Calculated properties

With optB88-vdW//rev-vdW-DF2, we obtain for the CFCO* fragmentation step giving CF* + CO* on an Ru(0001) slab (remark: the same calculation in rev-vdW-DF2 missed its lab check) a reaction barrier measured from the adsorbed reactant of 0.25 eV.
With rev-vdW-DF2, we obtain for the BH$_{2}$N(CH$_{3}$)$_{2}$* fragmentation step giving N(CH$_{3}$)$_{2}$* + BH$_{2}$* on an Mo(110) slab (remark: this method missed its lab check) a reaction barrier measured from the adsorbed reactant of 1.23 eV and an apparent activation barrier, referenced to the gas-phase reactant of -1.27 eV.